Computed values

[LAK on r2SCAN geometries] In-Ga-Zn oxide (amorphous, 2:1:3 metal atomic ratio), O atom (neighbours Zn at 2.00 Å (which has 4 O), In at 2.07 Å (4 O), In at 2.28 Å (6 O), In at 2.37 Å (5 O); 3.18 Å from the defect) at an O vacancy with one H 2.9 Å away (charge 0; as H on metal; the missing O was bonded to 3 In; the metals nearest to the vacant site are In at 2.1 Å, In at 2.5 Å, In at 2.6 Å, Ga at 2.7 Å and Ga at 3.1 Å) (remark: a learned potential made the glass; the structure isn't a minimum in HSE06; it may ionize in a larger cell; this form is never the stable one in HSE06): spin-up minus spin-down s-electron count in the atomic PAW sphere = 0.008 electrons, atomic p spin population (PAW sphere) = 0.051 electrons